DFT results

| crystal | symmetry | system | method | remark | result |
|---|---|---|---|---|---|
| amorphous mixed oxide of indium, gallium and zinc in the atomic proportions 2:3:1 | - | O atom (bonded to 2 Ga and 2 Zn; 2.54 Å from the defect) at an O vacancy holding two H (charge 0; as two H on metals; the missing O was bonded to 1 In and 2 Ga; nearest metals Ga at 1.8 Å, In at 2.1 Å, Ga at 2.5 Å, Zn at 3.3 Å and Ga at 3.4 Å) | r²SCAN | not checked against measurements; a learned potential made the glass; with the core hole its sign may differ | O 1s XPS binding energy shift (initial-state approximation) referenced to the mean of all O sites in the defect-free film -0.14 eV; O 1s BE shift (initial state only, same atom, defective minus pristine) -0.23 eV |
| tetragonal (P42/nmc) ZrO2 with Sr on 6.25% of the cation sites and Mo on 6.25% of the cation sites | - | stress-free, one quasi-random Zr28Sr2Mo2O64 cell | r²SCAN | not checked against measurements | mean electronic dielectric constant 5.07 |
| (101) facet of SiO2 (α-cristobalite) terminated by NH2 at an areal density of 4.9 nm⁻² | - | band of the rock of CH3 bonded to C (mixed with the rock of CH2 bonded to C and N; the 4th highest in wavenumber of 4 such; 2 modes per cell) at the reacting site after the step N-H* + Hf(NEtMe)4 → N-Hf(NEtMe)3* + HNEtMe, lateral cell size 1.6 nm² | r2SCAN+rVV10 | not checked against measurements; one of several forms of this termination; the product may have lower forms | infrared intensity per cell for polarization perpendicular to the surface 5.1 km/mol |
| corundum (alumina) | - | oxygen divacancy (V_O–V_O), charge +2, atom: Al with 5 O at 1.82 to 1.94 Å, 2.1 Å from the defect | r2SCAN ΔSCF | such values missed their lab check, which had only other elements | Al 2p core-level shift relative to the perfect crystal 0.72 eV; initial-state contribution to the Al 2p core-level shift relative to the perfect crystal 1.00 eV; final-state contribution to the Al 2p core-level shift relative to the perfect crystal -0.28 eV |
| 4H-silicon carbide | P63mc | ruthenium in an interstitial position (Ru_i), ground-state structure at each charge state q | DD-r2SCAN | not checked against measurements | defect relaxation volume in charge state -1 at E_F = E_VBM 18.3 Å3; relaxation volume ΔV_rel of the -1 charge state, Fermi energy at the conduction band edge 17.9 Å3; biaxial strain coefficient of the formation energy ((001) plane, tensile strain positive) in charge state -1, Fermi energy at the valence-band maximum -478 meV/%; rate of change of the formation energy with uniaxial-stress tensile strain along [100], q = -1, Fermi energy at the valence band edge, lowest value over orientations -217 meV/%; maximum strain derivative of the defect formation energy over orientations, uniaxial tension along [100], charge state -1, Fermi level at the VBM -149 meV/% |
| bare Pt(111) surface | - | one impact of a neutral 6.8 eV Xe atom, incidence angle 30° from the surface normal, impact parameters 1.27 and 1.59 Å to two top-layer Pt atoms, slab at 0 K, depth measured from the topmost host atom, positive inward | r2SCAN molecular dynamics | one trajectory, not a mean | ΔPE at 1.3 fs -0.06 eV; ΔPE at 24 fs -0.11 eV; ΔPE at 44.4 fs -0.08 eV; ΔPE at 65 fs 0.28 eV; ΔPE at 86.9 fs 1.90 eV; ΔPE at 103.1 fs 3.49 eV |
| reaction H2O2 + GeH(GeH3)3 → H2O + GeH(GeH3)2(OGeH3) in aqueous solution | - | in pure water, 1 M undissociated molecules, continuum solvation only | LC-ωPBE-D3(BJ)/SMD//B3LYP-D4 | checked against only a few measurements | ΔG at 25 °C -333.2 kJ/mol |
| beta-ZrF4 (-111) | - | reaction Zr* + 4 F* + 3 SiCl4(g) → Zr vacancy + ZrFCl3(g) + 3 SiFCl3(g) at a top Zr atom (originally bonded to 6 F), lateral cell area of 1.80 nm² | rev-vdW-DF2//r2SCAN+rVV10 | r2SCAN+rVV10 missed its lab check on which materials etch | overall reaction energy per atom removed 1.26 eV |
| a-InGaZnO4 | - | In atom (bonded to 5 O; 3.24 Å from the defect) at an O vacancy (charge +2; the missing O was bonded to 2 Ga and 1 Zn; nearest metals Ga at 2.1 Å, Zn at 2.2 Å, Ga at 2.6 Å, Zn at 3.0 Å and In at 3.2 Å) | HSE06 on r2SCAN geometries | such values missed their lab check, which had only other elements; a learned potential made the glass | C_Q(¹¹⁵In) 164 MHz |
| the gas-phase ion-pair formation e⁻ + RuBr(CO)4 → Ru(CO)4⁺ + Br⁻ + e⁻ | - | - | PBE0-D3(BJ)//ωB97X-D3(BJ) | not checked against measurements | minimum energy thermochemically required for the reaction at 0 K 6.64 eV |
| sodium–phosphorus neutral-atom pair in isolation | - | lowest-lying electronic state obtained | scalar-relativistic r2SCAN | - | ΔE from the lowest to the next-lowest electronic configuration found at R = 1.4 Å 0.62 eV; ΔE from the lowest to the next-lowest electronic configuration found at R = 1.5 Å 0.25 eV; ΔE from the lowest to the next-lowest electronic configuration found at R = 1.6 Å 0.18 eV; ΔE from the lowest to the next-lowest electronic configuration found at R = 1.8 Å 0.49 eV; ΔE from the lowest to the next-lowest electronic configuration found at R = 2 Å 0.01 eV; ΔE from the lowest to the next-lowest electronic configuration found at R = 2.2 Å 0.31 eV |
| the reaction WH2Cp2* + H* → WH2(Cp)* + CpH* on W(110) | - | - | harmonic transition-state theory on rev-vdW-DF2 | this method missed its lab check on barriers; the barrier may be far too high, as the path may not begin at the reactant's lowest pose; only an estimate, as no saddle converged | log10 of the forward rate constant in s⁻¹ at 200 °C, per site at unit coverages -4.5; log10 of the forward rate constant in s⁻¹ at 300 °C, per site at unit coverages -1.5; log10 of the forward rate constant in s⁻¹ at 400 °C, per site at unit coverages 0.7; log10 of the site-normalized backward rate constant in s⁻¹ at unit coverages, 300 °C 1.8 |